Calculated properties

AlCl2* → AlCl* + Cl* on the Al-terminated Al3Ta(110) surface; harmonic transition-state theory on optB88-vdW//rev-vdW-DF2 (remark: the same calculation in rev-vdW-DF2 missed its lab check on barriers); log10 k_fwd (s⁻¹) at 200 °C: 7.4; log10 k_fwd (s⁻¹) at 300 °C: 8.3; log10 k_fwd (s⁻¹) at 400 °C: 8.9; log₁₀(k_−1/s⁻¹), reverse step, per site with θ = 1 for each reacting adsorbate, T = 300 °C: 12.6